barium magnesium phosphide BaMg2P2 in I4/mmm, compare: structure by DFT-LDA => band gap calculated within the local density approximation 0.48 eV